First-principles data

[PBEsol on r2SCAN geometries] TaN (P-6m2), Mg migration by the interstitial mechanism (remark: not checked against measurements): activation energy for migration within the (001) plane = 3.05 eV, upper bound on the 3D migration barrier = 4.62 eV, formation energy of the highest transition state for Mg migration, referenced to bulk Mg = 13.11 eV
[DFT (PBEsol)] diffusion of the pair of substitutional Sb and a vacancy on Si sites in bulk fluorite NiSi2 (remark: not checked against measurements): diffusion barrier = 1.43 eV
[PBEsol on r2SCAN geometries] hexagonal Ta2AlC (P63/mmc), vacancy-mediated migration of Bi, replacing aluminum, with an aluminum-site vacancy as its partner (remark: not checked against measurements; activation energies built on it missed their lab check): activation energy for migration within the (001) plane = 0.71 eV, highest saddle-point energy for solute jumps, relative to the most stable solute–vacancy pair = 0.50 eV
[RPBE on r2SCAN geometries] hexagonal molybdenum monocarbide (P-6m2), vacancy-mediated migration of Au, replacing molybdenum, with a molybdenum-site vacancy as its partner (remark: not checked against measurements; activation energies built on it missed their lab check): activation energy for migration within the (001) plane = 3.57 eV, upper bound on the 3D migration barrier = 3.85 eV, highest saddle-point energy for solute jumps, relative to the most stable solute–vacancy pair = 2.86 eV